r²SCAN gives the (1 1 0) facet of Rb2LaOsO6 (Fm-3m) (6.0 Å film) a density of states within about 0.2 eV of the Fermi level of 0.454 states/eV per atom.

r²SCAN predicts that the (1 0 0) facet of Au8In (C2/m) (17.2 Å film) has a density of states within about 0.2 eV of the Fermi level of 0.294 states/eV per atom.

GGA-PBEsol predicts that TaNb2 (I4/mmm) has a density of states within about 0.2 eV of the Fermi level of 1.438 states/eV per atom and a mean Fermi velocity of 4.701 10⁵ m/s.

r²SCAN predicts that the (0 0 1) facet of PtAu8 (I4/mmm) (8.1 Å film) has a density of states within about 0.2 eV of the Fermi level of 0.289 states/eV per atom.